DFT results

| Formula | Symmetry | System | Theory | Lowest zone-center optical phonon frequency (negative if imaginary) [cm⁻¹] |
|---|---|---|---|---|
| ordered InP0.75Sb0.25 | Amm2, orthorhombic | biaxially strained by -0.75% in the (100) plane | SOGGA | 29.53 |
| Ga2In2PSb3 | P3m1, trigonal | under uniaxial strain of +0.8% in the [0001] direction | r2SCAN | 29.71 |
| C3Si4Sn3 | R3m, rhombohedral | biaxially strained by +1% in the (0001) plane | PET-OMat-S (machine-learned potential) | 58.15 |
| Ga2SbSe4 | I4/m, tetragonal | lattice fixed to that of Ga2SbS4 | r2SCAN | -39.47 |